First-principles data

r²SCAN+rVV10 gives a two-dimensional structure of hexagonal graphite (C) (2-layer slab) a nearest-neighbor distance averaged over all atoms of 1.419 angstrom, an out-of-plane distance between the outermost atoms of 3.389 angstrom and an average spacing between neighboring layers of 3.389 angstrom.

PBE predicts that FeSi-type RuSi(001) (film 4.7 angstroms in thickness) has a nearest-neighbor distance averaged over all atoms of 2.393 angstrom, a z_max − z_min of the slab's atomic positions of 3.024 angstrom and a minimum interatomic distance of 2.390 angstrom.

PBEsol gives a two-dimensional structure of Bi₂BrCl₄I a nearest-neighbor distance averaged over all atoms of 2.768 angstrom, an out-of-plane distance between the outermost atoms of 3.623 angstrom, an a-axis length of 7.007 angstrom, a b lattice parameter of 7.138 angstrom, an I–neighbour distance averaged over the 2 closest atoms of 3.052 angstrom and a Cl–neighbour distance averaged over the 2 closest atoms of 2.728 angstrom.

PBE+D3(BJ) gives a two-dimensional structure of S₂V in P-3m1, trigonal (4-layer slab) a nearest-neighbor distance averaged over all atoms of 2.337 angstrom, an out-of-plane distance between the outermost atoms of 19.82 angstrom and an average spacing between neighboring layers of 5.617 angstrom.

PBEsol gives Br₆Rb₂Sb(111) in Fm-3m, cubic (film 18.4 angstroms in thickness) a nearest-neighbor distance averaged over all atoms of 2.898 angstrom, a z_max − z_min of the slab's atomic positions of 15.31 angstrom and a minimum interatomic distance of 2.675 angstrom.

PBE predicts that OTi₂Zr(100) in Cmmm, orthorhombic (film 7.0 angstroms in thickness) has a nearest-neighbor distance averaged over all atoms of 2.144 angstrom, a z_max − z_min of the slab's atomic positions of 4.932 angstrom and a minimum interatomic distance of 2.069 angstrom.

PBE predicts that the (11-20) surface of In2Al3As4Sb in R3m (6.4 Å film) has a nearest-neighbor distance averaged over all atoms of 2.527 angstrom, a z_max − z_min of the slab's atomic positions of 5.021 angstrom and a minimum interatomic distance of 2.444 angstrom.

PBE predicts that C16 NiZr₂(101) (film 8.2 angstroms in thickness) has a nearest-neighbor distance averaged over all atoms of 2.618 angstrom, a z_max − z_min of the slab's atomic positions of 6.640 angstrom and a minimum interatomic distance of 2.546 angstrom.

PBE predicts that BrCuTe₂(010) in P2₁/c, monoclinic (film 12.0 angstroms in thickness) has a nearest-neighbor distance averaged over all atoms of 2.508 angstrom, a z_max − z_min of the slab's atomic positions of 11.50 angstrom and a minimum interatomic distance of 2.374 angstrom.

PBEsol predicts that N₂SiZn(11-20) in R3m, rhombohedral (film 7.6 angstroms in thickness) has a nearest-neighbor distance averaged over all atoms of 1.761 angstrom, a z_max − z_min of the slab's atomic positions of 6.836 angstrom and a minimum interatomic distance of 1.639 angstrom.

r²SCAN+D3(BJ) gives a sheet of Bi2Sb4Te9 in Cm (2 layers) a nearest-neighbor distance averaged over all atoms of 3.035 angstrom, an out-of-plane distance between the outermost atoms of 17.91 angstrom and an average spacing between neighboring layers of 10.44 angstrom.

PBE predicts that cinnabar-type HgTe(10-10) (film 17.8 angstroms in thickness) has a nearest-neighbor distance averaged over all atoms of 2.734 angstrom, a z_max − z_min of the slab's atomic positions of 17.55 angstrom and a minimum interatomic distance of 2.674 angstrom.

PBEsol predicts that GePt₂Si(001) in P2₁, monoclinic (film 5.4 angstroms in thickness) has a nearest-neighbor distance averaged over all atoms of 2.369 angstrom, a z_max − z_min of the slab's atomic positions of 3.123 angstrom and a minimum interatomic distance of 2.360 angstrom.

r2SCAN predicts that the (11-20) surface of Pb3Sn2SSe4 in R3m (8.5 Å film) has a nearest-neighbor distance averaged over all atoms of 2.768 angstrom, a z_max − z_min of the slab's atomic positions of 6.754 angstrom and a minimum interatomic distance of 2.616 angstrom.

PBEsol predicts that Bi₂GaIn(001) in P-4m2, tetragonal (film 9.6 angstroms in thickness) has a nearest-neighbor distance averaged over all atoms of 2.972 angstrom, a z_max − z_min of the slab's atomic positions of 8.302 angstrom and a minimum interatomic distance of 2.947 angstrom.

PBE gives CaSb₂(010) in P2₁/m, monoclinic (film 10.7 angstroms in thickness) a nearest-neighbor distance averaged over all atoms of 3.035 angstrom, a z_max − z_min of the slab's atomic positions of 8.906 angstrom and a minimum interatomic distance of 2.838 angstrom.